First-principles data

- Pb2CaAsBr2Cl (P4/mmm): r2SCAN meta-GGA calculated band gap 0.00 eV
- Sn2HfS2Se4 (P3m1): HSE06+D3(BJ) calculated band gap 1.18 eV
- LiRuF6 (P312), under biaxial strain of +2.4% in the (0001) plane, other dimensions fixed: MS2 calculated band gap 1.70 eV
- YHfAg (P21/m): AM05 calculated band gap 0.00 eV
- Cs2Li3I5 (C2/m), at 4 gigapascals: N12-SX calculated band gap 4.58 eV
- H3SBr (R3m), uniaxially strained by +1.5% along [1-100]: HSE06+D3 calculated band gap 5.67 eV
- MgCd2S2Se (Imm2): DFT (PBEsol) calculated band gap 1.36 eV
- ScY2AlN4 (I-4): M06-HF calculated band gap 8.47 eV
- AlN (F-43m): DFT (PBEsol) calculated band gap 3.18 eV; vs lab value: band gap 5.4 eV (zincblende, 0 K)
- AlB3P2As2 (P3m1), (0001) in-plane biaxial strain of -2%: HSE06 hybrid DFT calculated band gap 0.00 eV
- Ir2CuZn4 (Cmmm), keeping the Ir2AuZn4 lattice: HSE06 hybrid DFT calculated band gap 0.00 eV
- SrZn2PbTeSe3 (Pm): GW (G0W0@HSE06) calculated band gap 2.34 eV
- CdScAsS (R3m): WC calculated band gap 1.20 eV
- BaWS4 (I41/a): evGW0@PBEsol calculated band gap 3.02 eV
- rhombohedral Ca3SiO5 (R3m): HSE06 hybrid DFT calculated band gap 4.83 eV
- Pb9Te2Se (C2/m): HSE06 hybrid DFT calculated band gap 0.00 eV
- LaMnSi3 (Fmm2): HSE06 hybrid DFT calculated band gap 0.00 eV
- SrNi2B2N (I4/mmm): PBEsol+DMFT calculated band gap 0.00 eV
- CsKZn2P2 (P-3m1): HSE06 hybrid DFT calculated band gap 1.32 eV
- SrCaZrPbO6 (R3), -1.6% uniaxial strain along [1-100]: evGW0@PBEsol calculated band gap 3.88 eV
- CaSiN2 (I-42d): B3PW91 calculated band gap 5.73 eV; vs lab value: CaSiN2 (orthorhombic, Pbca): optical gap 4.16 eV (powder, diffuse reflection spectrum)
- chalcopyrite CdGeP2 (I-42d), (001) in-plane biaxial strain of -1%: r2SCAN meta-GGA calculated band gap 1.33 eV; vs lab value: unstrained CdGeP2 (chalcopyrite, I-42d): band gap 1.8 eV (298 K)
- Zr2Se (P4/nmm): HSE06 hybrid DFT calculated band gap 0.00 eV
- TiAuZn2 (Fm-3m): HSEsol+SOC calculated band gap 0.00 eV
- Si3GeO8 (R-3): HSE06 hybrid DFT calculated band gap 4.92 eV
- ReRh2 (Cmcm), (010) in-plane biaxial strain of -2%: DFT (PBEsol) calculated band gap 0.00 eV
- LaGaSeS (Pm): HSE06 hybrid DFT calculated band gap 1.08 eV
- Al2B (P-3m1): HSE06 hybrid DFT calculated band gap 0.00 eV
- VMnGa (I4mm): LAK calculated band gap 0.00 eV
- TaW2Mo (C2/m): r²SCAN+rVV10+SOC calculated band gap 0.00 eV
- InP (Cmc21): HSE06 hybrid DFT calculated band gap 1.44 eV; vs lab value: InP (phase not stated): band gap 1.42 eV (direct, at low temperature)
- Mg2Sb2S4BrCl (Cm): RS-DDH calculated band gap 2.87 eV